Computed values

crystal, symmetry, case, theory, μ(Pd) at the transition state [μB], relaxation volume at the saddle point [Å³], closest Pd-Si contact in the saddle-point configuration [Å], closest Pd-Mo contact in the saddle-point configuration [Å]
molybdenum disilicide (MoSi₂), I4/mmm, "vacancy-mediated palladium diffusion, on Mo's site, paired with a vacancy of Mo", DFT-r2SCAN, 0, 9.9, 2.50, 3.03